Simulation summary

Task: estimate the rev-vdW-DF2 result for AuAlNI in R3m.
Answer: electronic DOS in a window of about ±0.2 eV centered on the Fermi energy 0.332 states/eV per atom and average band velocity magnitude at E_F 6.351 10⁵ m/s